Computed values

Compound, Case, Theory, Remark, Most stable defect charge state with the Fermi energy at the valence-band maximum of GaN [e], Equilibrium charge state with E_F at the conduction band edge of GaN [e]
Ga at the Si site near the Si3N4-on-GaN polar-face interfaces, "0.8 Å into the amorphous Si3N4 from interface 2, the N face, (000-1), of GaN against Si3N4, at a site bonded to 4 N", TASK, one site in one model; shallow levels aren't counted, 0.00, -1
"Ga-site vacancy with H added, near the interface of SiO2 on the polar faces of GaN", "3.3 Å into the GaN from interface 1, the Ga face, (0001), of GaN against SiO2", r²SCAN, one site in one model; shallow levels aren't counted, 0.00, -2